Calculated properties

In experiments on Mg3V2O8 (Cmce), the optical gap is 3.85 eV (fundamental absorption boundary, optical absorption). We ran DFT-r2SCAN on magnesium orthovanadate [Cmce, #64] and found that its theoretical band gap Eg is 3.72 eV.

When ordered Mg0.2Hg0.8Se [I-4, #82] is calculated with DFT-HSE06, the theoretical band gap Eg is 0.58 eV.